At the ωB97X-D3(BJ) level, the transition state of the gas-phase oxidative addition Ru(dmbd)(CO)2 + Si2H6 → Ru(SiH3)2(dmbd)(CO)2 (singlet path; dmbd: 2,3-dimethylbutadiene) shows a d(Si–Si) of the breaking bond of 2.35 Å, a breaking Si···Si Mayer bond order of 0.86, a Ru-Si distance (shorter forming bond) of 2.79 Å, a Ru-Si Mayer bond order (shorter forming bond) of 0.25, a Ru-Si distance (longer forming bond) of 3.02 Å and a Ru-Si Mayer bond order (longer forming bond) of 0.17.
At the B3LYP-D4/C-PCM level, the third transition state in the aqueous oxidation of the Si-Si bond of SiH2(OH)-SiH(SiH3)2 (a cluster model of silicon) by peracetic acid (3 further explicit waters, etchant at 1 mol/L, multistep oxidation; at this point: Si-O forms, Si-Si breaks, O-O breaks and 2 H transfers) shows an interatomic distance r(Si-Si) for the bond to the departing group of 2.431 Å and a magnitude of the imaginary vibrational frequency of 426 cm-1.
According to B3LYP-D4/C-PCM, the intermediate in the aqueous oxidation of the Si-Si bond of Si(OH)3-SiH3 (a cluster model of silicon) by H2O2 with NH3 (3 further explicit waters, etchant at 1 mol/L, its parts already together, multistep oxidation; at this point: adduct) has an interatomic distance r(Si-Si) for the bond to the departing group of 2.374 Å.
At the B3LYP-D4/C-PCM level, the second intermediate in the aqueous cleavage of the Si-Si bond of SiH2(SiH3)-SiH3 (a cluster model of silicon) by F⁻ (3 further explicit waters, etchant at 1 mol/L, associative path; at this point: with the bond broken and a new group on the center) shows an interatomic distance r(Si-Si) for the bond to the departing group of 3.488 Å, a silicon–fluorine distance in the new bond of 1.675 Å and an angle between the newly bound group and the leaving group at the reaction center of 163 deg.
At the ωB97X-D3(BJ) level, the silylation channel of the gas-phase SiCl(CH$_{3}$)$_{3}$ + SiH$_{4}$ reaction leading to CH$_{3}$SiCl(CH$_{3}$)SiH$_{3}$ + CH$_{4}$ shows a Si-Si distance (new bond in the first product) of 2.33 Å, a Si-Si Mayer bond order (new bond in the first product) of 0.93, a partial charge on the reaction-site silicon of the first product (Hirshfeld) of 0.29 e, a H–C internuclear separation for the new bond in the second-listed product of 1.10 Å and a Mayer bond order between the newly bonded H and C atoms in the second product of 1.00.
According to B3LYP-D4/C-PCM, the third transition state in the aqueous cleavage of the Si-Si bond of Si(SiH3)(SnH3)(OH)-SiH3 (a cluster model of SiGeSn) by OH⁻ (3 further explicit waters, etchant at 1 mol/L, associative path; at this point: H transfer) has an interatomic distance r(Si-Si) for the bond to the departing group of 3.985 Å and a magnitude of the imaginary vibrational frequency of 1005 cm-1.
According to B3LYP-D4/C-PCM, the second transition state in the aqueous cleavage of the Si-Si bond of SiH2(OH)-Si(SiH3)(GeH3)2 (a cluster model of SiGe) by OH⁻ (3 further explicit waters, etchant at 1 mol/L, direct path with no adduct; at this point: H transfer) has an interatomic distance r(Si-Si) for the bond to the departing group of 3.941 Å and a magnitude of the imaginary vibrational frequency of 1585 cm-1.
At the B3LYP-D4/C-PCM level, the second intermediate in the aqueous cleavage of the Si-Si bond of SiH(OSiH3)2-SiH3 (a cluster model of silicon's native oxide) by HF (3 further explicit waters, etchant at 1 mol/L, associative path; at this point: with the bond broken and a new group on the center) shows an interatomic distance r(Si-Si) for the bond to the departing group of 4.072 Å, a silicon–fluorine distance in the new bond of 1.615 Å and an angle between the newly bound group and the leaving group at the reaction center of 171 deg.
At the B3LYP-D4/C-PCM level, the first transition state in the aqueous oxidation of the Si-Si bond of Si(OH)3-SiH3 (a cluster model of silicon) by HO2⁻ (2 further explicit waters, etchant at 1 mol/L, multistep oxidation; at this point: Si-O forms) shows an interatomic distance r(Si-Si) for the bond to the departing group of 2.341 Å, a magnitude of the imaginary vibrational frequency of 70 cm-1, a Si···O distance for the bond being formed of 2.172 Å and an entering group–reaction centre–leaving group angle of 79 deg.
At the B3LYP-D4/C-PCM level, the first intermediate in the aqueous oxidation of the Si-Si bond of Si(SiH3)2F-SiH3 (a cluster model of silicon) by HO2⁻ (3 further explicit waters, etchant at 1 mol/L, multistep oxidation; at this point: adduct) shows an interatomic distance r(Si-Si) for the bond to the departing group of 2.351 Å, a silicon–oxygen distance in the new bond of 2.139 Å and an angle between the newly bound group and the leaving group at the reaction center of 87 deg.
At the B3LYP-D4/C-PCM level, the second transition state in the aqueous oxidation of the Si-Si bond of Si(OH)3-SiH3 (a cluster model of silicon) by HO2⁻ (2 further explicit waters, etchant at 1 mol/L, multistep oxidation; at this point: Si-O forms, Si-Si breaks, O-O breaks and H transfer) shows an interatomic distance r(Si-Si) for the bond to the departing group of 2.494 Å and a magnitude of the imaginary vibrational frequency of 414 cm-1.
At the B3LYP-D4/C-PCM level, the intermediate in the aqueous oxidation of the Si-Si bond of Si(OH)3-SiH3 (a cluster model of silicon) by HO2⁻ (2 further explicit waters, etchant at 1 mol/L, multistep oxidation; at this point: adduct) shows an interatomic distance r(Si-Si) for the bond to the departing group of 2.376 Å.
At the B3LYP-D4/C-PCM level, the first transition state in the aqueous cleavage of the Si-Si bond of SiH(OSiH3)(SiH3)-SiH3 (a cluster model of silicon's native oxide) by HF (3 further explicit waters, etchant at 1 mol/L, associative path; at this point: Si-F forms and 2 H transfers) shows an interatomic distance r(Si-Si) for the bond to the departing group of 2.345 Å, a magnitude of the imaginary vibrational frequency of 493 cm-1, a Si···F distance for the bond being formed of 2.022 Å and an entering group–reaction centre–leaving group angle of 84 deg.
According to B3LYP-D4/C-PCM, the first intermediate in the aqueous oxidation of the Si-Si bond of SiH(OH)-Si on an edge of a ten-atom cage cut from silicon and capped with H, as on a (100) face (a cluster model of silicon) by H2O2 (3 further explicit waters, etchant at 1 mol/L, multistep oxidation; at this point: adduct) has an interatomic distance r(Si-Si) for the bond to the departing group of 2.358 Å.
At the ωB97X-D3(BJ) level, the silylation channel of the gas-phase SiH$_{3}$N(CH$_{3}$)$_{2}$ + SiHCl$_{3}$ reaction leading to SiH$_{3}$SiCl$_{3}$ + HN(CH$_{3}$)$_{2}$ shows a Si-Si distance (new bond in the first product) of 2.31 Å, a Si-Si Mayer bond order (new bond in the first product) of 0.94, a partial charge on the reaction-site silicon of the first product (Hirshfeld) of 0.22 e, a H–N internuclear separation for the new bond in the second-listed product of 1.01 Å and a Mayer bond order between the newly bonded H and N atoms in the second product of 0.98.
At the B3LYP-D4/C-PCM level, the first transition state in the aqueous cleavage of the Si-Si bond of Si(OH)3-SiH2CH3 (a cluster model of carbon-doped silicon) by OH⁻ (3 further explicit waters, etchant at 1 mol/L, associative path; at this point: Si-O forms) shows an interatomic distance r(Si-Si) for the bond to the departing group of 2.336 Å, a magnitude of the imaginary vibrational frequency of 140 cm-1, a Si···O distance for the bond being formed of 2.419 Å and an entering group–reaction centre–leaving group angle of 78 deg.
According to B3LYP-D4/C-PCM, the first transition state in the aqueous cleavage of the Si-Si bond of SiH2(SiH3)-SiH3 (a cluster model of silicon) by water (helped by NH3) (3 further explicit waters, etchant at 1 mol/L, associative path; at this point: Si-O forms) has an interatomic distance r(Si-Si) for the bond to the departing group of 2.348 Å, a magnitude of the imaginary vibrational frequency of 56 cm-1, a Si···O distance for the bond being formed of 2.092 Å and an entering group–reaction centre–leaving group angle of 86 deg.
According to B3LYP-D4/C-PCM, water-solvated Si(OH)$_{3}$-SiH$_{3}$ (before any attack on the bond shown by the dash) has an interatomic distance r(Si-Si) for the bond to the departing group of 2.341 Å.
According to B3LYP-D4/C-PCM, the first transition state in the aqueous cleavage of the Si-Si bond of SiH2-SiH2 in the ring SiH2(SiH2)3 (a cluster model of amorphous silicon) by F⁻ (3 further explicit waters, etchant at 1 mol/L, associative path; at this point: Si-F forms) has an interatomic distance r(Si-Si) for the bond to the departing group of 2.361 Å, a magnitude of the imaginary vibrational frequency of 100 cm-1, a Si···F distance for the bond being formed of 2.248 Å and an entering group–reaction centre–leaving group angle of 89 deg.
According to B3LYP-D4/C-PCM, the first transition state in the aqueous oxidation of the Si-Si bond of SiH(OSiH3)2-SiH3 (a cluster model of silicon's native oxide) by H2O2 (3 further explicit waters, etchant at 1 mol/L, multistep oxidation; at this point: Si-O forms and H transfer) has an interatomic distance r(Si-Si) for the bond to the departing group of 2.354 Å, a magnitude of the imaginary vibrational frequency of 406 cm-1, a Si···O distance for the bond being formed of 1.972 Å and an entering group–reaction centre–leaving group angle of 87 deg.
At the B3LYP-D4/C-PCM level, the third transition state in the aqueous cleavage of the Si-Si bond of SiH3-SiH3 (a cluster model of silicon) by HF2⁻ (3 further explicit waters, etchant at 1 mol/L, associative path; at this point: Si-F forms and H transfer) shows an interatomic distance r(Si-Si) for the bond to the departing group of 4.231 Å, a magnitude of the imaginary vibrational frequency of 92 cm-1, a Si···F distance for the bond being formed of 2.392 Å and an entering group–reaction centre–leaving group angle of 104 deg.
According to B3LYP-D4/C-PCM, the second transition state in the aqueous cleavage of the Si-Si bond of Si(OH)2-Si on an edge of a ten-atom cage cut from silicon and capped with H, as on a (100) face (a cluster model of silicon) by HF2⁻ (3 further explicit waters, etchant at 1 mol/L, associative path; at this point: Si-Si breaks) has an interatomic distance r(Si-Si) for the bond to the departing group of 2.986 Å and a magnitude of the imaginary vibrational frequency of 48 cm-1.
According to B3LYP-D4/C-PCM, the second transition state in the aqueous cleavage of the Si-Si bond of SiH-Si under the dimer of a nine-atom cage cut from Si(100) and capped with H (a cluster model of silicon) by HF2⁻ (3 further explicit waters, etchant at 1 mol/L, direct path with no adduct; at this point: 2 H transfers) has an interatomic distance r(Si-Si) for the bond to the departing group of 3.961 Å and a magnitude of the imaginary vibrational frequency of 948 cm-1.
At the B3LYP-D4/C-PCM level, the first transition state in the aqueous cleavage of the Si-Si bond of Si(BH3⁻)(SiH3)(OH)-SiH3 (a cluster model of silicon with boron) by water (3 further explicit waters, in pure water, direct path with no adduct; at this point: Si-O forms and Si-Si breaks) shows an interatomic distance r(Si-Si) for the bond to the departing group of 3.300 Å, a magnitude of the imaginary vibrational frequency of 88 cm-1, a Si···O distance for the bond being formed of 1.820 Å and an entering group–reaction centre–leaving group angle of 169 deg.